Compound & Case & Method & Remark & Result \\
\hline
otherwise H-covered Ge(110) & reaction GeH3SiH3(g) → GeH3* + SiH3* (dissociative adsorption) at two bonded surface atoms (bare Ge and bare Ge), 1.36 nm² cell & rev-vdW-DF2//r2SCAN+rVV10 & not checked against measurements; other bonds change too; the product isn't quite the equation's & reaction energy with the separated reactants as the zero of energy, to the product -0.27 eV \\
adsorbed SiH3CH3 splitting into adsorbed CH3 and SiH3 on the C54-TiSi2(131) slab (Si/Ti-terminated, axes a < b < c) & - & RPBE//rev-vdW-DF2 & not checked against measurements & Δ_rE for separately adsorbed species -0.28 eV \\
N(CH3)2(ads) → CH3NCH2(ads) + H(ads) on RhSi(011) (MnP structure, b < a < c), Si termination, Si precoverage 12.6 nm⁻² & 1.58 nm² of surface per periodic cell & r2SCAN+rVV10//rev-vdW-DF2 & not checked against measurements; the surface itself rearranges; the search may have missed a lower arrangement of the layer & Δ_rE for separately adsorbed species -0.39 eV \\
α-cristobalite SiO2(101) at a hydroxyl coverage of 4.9 nm⁻² (one OH per silanol Si) & reaction O-Zr(NMe2)3* + N2H4 → O-Zr(NMe2)2(NHNH2)* + HNMe2 (co-reactant's ligand exchange; following O-H* + Zr(NMe2)4 → O-Zr(NMe2)3* + HNMe2; the grafted Zr is bonded to one O and one OH of the surface), calculated in a cell of 1.63 square nanometers & r2SCAN+rVV10 & not checked against measurements; other bonds change too; the starting surface has a lower form & net energy change from isolated reactants to isolated products -0.40 eV; reaction energy ΔE from non-interacting reactants to adsorbed products, desorption not included -1.00 eV; desorption energy of the gas-phase product 0.60 eV \\
reaction Al(CH3CH(CH2)CH3)(Me-amd)* → Al(CH3CH(CH2)CH3)* + Me-amd* on Al/Cu-terminated η2-CuAl(001) (axes b < c < a) & Me-amd: N,N'-dimethylacetamidinate & optB88-vdW//rev-vdW-DF2 & this method puts whole depositions too far uphill & Δ_rE for separately adsorbed species 0.50 eV \\
reaction H2* → 2 H* on Al-terminated θ-CuAl2(001) precovered with 4.8 N(CH3)2 per nm² & 1.46 nm² of surface per periodic cell & r2SCAN+rVV10//rev-vdW-DF2 & not checked against measurements; the surface itself rearranges; the search may have missed a lower arrangement of the layer & Δ_rE for separately adsorbed species -0.03 eV \\
the reaction CH3CH2CHCH2* → CH3CHCHCH2* + H* on Rh(100) & - & r2SCAN+rVV10//rev-vdW-DF2 & not checked against measurements & Δ_rE for separately adsorbed species -0.61 eV \\
reaction Al(C2H5)2(acac)* → Al(C2H5)(acac)* + C2H5* on Al-terminated NiAl(100) & acac: acetylacetonate & r2SCAN+rVV10//rev-vdW-DF2 & this method puts whole depositions too far uphill & Δ_rE for separately adsorbed species -0.75 eV \\